ZnBe3Te4 (P-43m), put: donor, on: cation, density: saturated, kelvin: 300, level: hse06-edges, depth: 0.5 by py-sc-fermi, on r2SCAN's energies with HSE06's band edges (remark: with a chosen level of 0.5 eV) -> log₁₀(ne/cm⁻³) at 300 K 6.0, log10 of the dissolved donor concentration in cm⁻³ 18.5, depth of the electron chemical potential below the bottom of the conduction band at 300 K 0.75 eV
Li2ZnGeO4 (Pc) by py-sc-fermi, on r2SCAN's energies with HSE06's band edges (remark: or less, for the dopant alone) -> log₁₀(ne/cm⁻³) at 300 K 0.00